DFT results

| Compound | Symmetry | System | Functional | Remark | Result |
|---|---|---|---|---|---|
| α-strontium metasilicate | - | biaxially strained by -1.6% in the (100) plane | PET-OMAD-S (machine-learned potential) | - | energy relative to the unstrained structure 3.678 meV atom⁻¹; average in-plane stress (tensile positive) -2.540 GPa |
| VSi | #198 | - | MGGAC | - | density of states within about 0.2 eV of the Fermi energy 0.419 states/eV per atom |
| PtZnSi | #129 | - | HSE03+SOC | - | theoretical energy band gap 0.00 eV |
| B2AsP | Cm | - | mBJ | - | theoretical energy band gap 1.73 eV |
| Zr3ScAu4 | I4mm | - | HSE06 hybrid DFT | - | softest optical mode frequency at q = 0 (negative if unstable) 61.49 cm-1 |
| Cr2NiPt5 | #139 | - | rev-vdW-DF2 | - | magnetic moment per atom 0.62 μB per atom |
| Cd2Zn6S5Se3 | #156 | - | AM05 | doubtful: it includes the strain energy of another functional's geometry | E_f -0.66 eV/atom |
| MoWSe3Te | #156 | - | rVV10 | - | V/N 22.6 Å^3/atom |
| Ti2Ge | #140 | - | HSE06 hybrid DFT | without LO-TO splitting | ω_max(Γ) 351 cm-1 |
| Y3TaN4 | #65 | - | DFT (PBEsol) | - | E_f -1.70 eV/atom |
| ZrCr2Mn | #216 | - | optB88-vdW | without LO-TO splitting | ω_max(Γ) 262 cm-1 |
| PtAg5 | Cmmm | - | r2SCAN meta-GGA | - | E_f -0.02 eV/atom |